{"formula": "α-cristobalite SiO2(101) with 4.9 single silanols per nm²", "case": "O atom (in C12H29O4Zr; bonded to H, C and Zr; donating an H bond to O) of reacted Zr(OiPr)4 (turned into C12H29O4Zr (with H from the slab, on O)), coverage 0.61 per nm²", "xc": "HSE06 ΔSCF on r2SCAN+rVV10 geometries", "remark": "its lab check passed, but had no case like this; other products may be lower", "EB(O 1s) (adsorbate-free surface E_vac = 0, calibrated to one experimental line) [eV]": 538.39, "XPS chemical shift of O 1s from the substrate component [eV]": 0.43}